Simulation summary

hcp copper(11-20) [P63/mmc], 5.1 Å thick film; GGA-PBE; workfunction 4.37 eV [measured: Cu (Fm-3m): work function = 4.59 eV]
PdTa2Se5, ultrathin sheet; GGA-PBEsol; workfunction 5.04 eV
Hf2TaNbC4(010) [C2/m], 4.8 Å thick film; GGA-PBE; workfunction 3.79 eV
TiBr3 [R-3], sheet, 1 layer; LDA; workfunction 5.29 eV
TiVO4(010) [Cmmm], 6.6 Å thick film; GGA-PBEsol; workfunction 5.23 eV
niobium nitride, (11-20)-cut slab, t ≈ 9 Å, outermost Nb atoms replaced with Sc; GGA-PBEsol; workfunction 2.96 eV
PdNiGeSi(010) [Pmn21], 11.4 Å thick film; GGA-PBE; workfunction 4.70 eV
SrCd [Pm-3m], (110) surface, 8.4 Å film; r²SCAN; workfunction 2.83 eV
NiAs-type AuSn(10-10), 15.0 Å thick film; r²SCAN; workfunction 4.32 eV
CoNiAl2(100) [P21], 4.6 Å thick film; optB88-vdW; workfunction 4.53 eV
CuCrS2 [R3m], (11-20) surface, 3.5 Å film; GGA-PBEsol; workfunction 4.81 eV
YSn3(111) [Pm-3m], 8.0 Å thick film; LDA; workfunction 4.16 eV
1T-niobium disulfide [P-3m1], ultrathin sheet, 2 layers thick; PBE+D3(BJ); workfunction 5.38 eV
NbSiC2(10-10) [P63mc], 5.5 Å thick film; r²SCAN; workfunction 4.22 eV
MgScPtSi(10-10) [P63mc], 7.5 Å thick film; GGA-PBEsol; workfunction 3.34 eV
HfSeTe [P3m1], ultrathin sheet, 3 layers thick; rev-vdW-DF2 (remark: doubtful); workfunction 5.13 eV